Simulation summary

At the DD-PBE0 on HSE06 geometries level, Si on Hf's site next to Si on Hf's site in monoclinic HfO2 (space group P21/c) (charge -1, spin 1/2, about C1 symmetry, nucleus: O with 1 Si at 1.67 Å and 2 Hf at 2.12 to 2.19 Å, 1.67 Å from the atom with the most spin) (remark: this charge is never the stable one) shows an a_iso(¹⁷O) of -52.4 MHz, a ¹⁷O dipolar hyperfine coupling T (A∥ = a_iso + 2T) of -7.65 MHz, a nuclear quadrupole coupling constant of ¹⁷O of -3.49 MHz and a Voronoi spin population of the atom of 0.046 electrons. According to r²SCAN on HSE06 geometries, Cu on Zn's site next to Li on Zn's site in wurtzite ZnO (space group P63mc) (charge 0, spin 1, about Cs symmetry, nucleus: O with 1 Cu at 1.85 Å, 2 Zn at 1.97 Å and 1 Li at 2.17 Å, 1.85 Å from the atom with the most spin) (remark: in a test radical the isotropic part was over 25% off the all-electron value) has an a_iso(¹⁷O) of -23.6 MHz and a ¹⁷O dipolar hyperfine coupling T (A∥ = a_iso + 2T) of -17.0 MHz. At the PBEsol on HSE06 geometries level, Ti on Al's site next to Zn on Al's site in wurtzite AlN (space group P63mc) (charge +1, spin 1/2, about Cs symmetry, nucleus: Ti with 4 N at 1.89 to 1.93 Å, part of the defect, 4.95 Å from the atom with the most spin) (remark: not checked against measurements) shows a nuclear quadrupole coupling constant CQ of ⁴⁷Ti of 11.1 MHz. At the rev-vdW-DF2 level, the band of the Si-O stretch of O bonded to In and Si (one mode per cell) at the reacting site after the step In-O-H* + HfCl4 → In-O-HfCl3* + HCl (earlier: InMe3 binds at O-H and loses Me as CH4, then H2O replaces the grafted group's Me with OH, releasing CH4 (twice)) on (101) surface of α-cristobalite SiO2 with 4.9 Q³ silanols/nm² (supercell cross-section 1.6 nm²) (remark: not checked against measurements; the product may have lower forms) shows an IIR per cell (E ⊥ surface) of 170 km/mol. According to r²SCAN on r²SCAN+rVV10 geometries, a C atom (in C9H24HfN3; bonded to 2 H, N and C; one of 3 alike) of the adsorbed product of the step O-H* + Hf(NEtMe)4 → O-Hf(NEtMe)3* + HNEtMe on hydroxylated α-Al2O3 (0001) facet with bridge-bonded OH at a surface concentration of 15.3/nm² (surface coverage 0.73 nm⁻²) (remark: the product may have lower forms) has an initial-state ΔBE(C 1s) range across like atoms (max − min) of 0.37 eV. According to harmonic transition-state theory on rev-vdW-DF2, the surface reaction [Mo(CH3C(O)CHC(CH2)O)(acac)]_ad → [Mo(acac)]_ad + [CH3C(O)CHC(CH2)O]_ad on the (111) facet of Mo (acac: acetylacetonate) (remark: this method missed its lab check on barriers; close to its periodic image, so may depend on the cell's size; the barrier may be far too high, as the path may not begin at the reactant's lowest pose) has a log10(kf/s⁻¹) at 200 °C of 6.1, a log10(kf/s⁻¹) at 300 °C of 7.4, a log10(kf/s⁻¹) at 400 °C of 8.2 and a log10 of the site-normalized backward rate constant in s⁻¹ at unit coverages, 300 °C of 5.1. At the rev-vdW-DF2 level, the band of the C-H stretch of CH3 bonded to N (the higher in wavenumber of 2 such; 2 modes per cell) at the reacting site before the step SiMe3* → SiMe2* + Me* (earlier: SiMe3(NMe2) dissociates at its bond to NMe2) on uncovered (111) face of iridium (supercell cross-section 1.0 nm²) (remark: such values missed their lab check in r2SCAN+rVV10) shows an intensity-weighted band center in the harmonic approximation of 2930 cm-1. At the r²SCAN+rVV10 level, (001)-oriented polar orthorhombic ZrO2 (space group Pca2_1) between short-circuited (110)-oriented tungsten electrodes (10 cation planes, electrodes of bcc W strained to the film lattice, abrupt interfaces and one polar domain, P referenced to centrosymmetric cubic fluorite, plane numbering from the interface P points away from) (remark: not checked against measurements) shows a Bader charge averaged over the cations in cation plane 1 of 2.46 e, a Bader charge averaged over the cations in cation plane 2 of 2.68 e, a Bader charge averaged over the cations in cation plane 3 of 2.68 e, a Bader charge averaged over the cations in cation plane 4 of 2.68 e, a Bader charge averaged over the cations in cation plane 5 of 2.68 e and a Bader charge averaged over the cations in cation plane 6 of 2.68 e.